Computed values

formula  symmetry  case  theory  result
CdZnSi  P-6m2  at 12 GPa  DFT-PBE  computed band-gap energy 0.00 eV
In3GaTe4  P3m1  -1% biaxial strain in the (0001) plane  DFT (LDA)  ΔE vs. the undeformed cell 1.486 meV/atom; mean in-plane stress (negative in compression) -0.747 GPa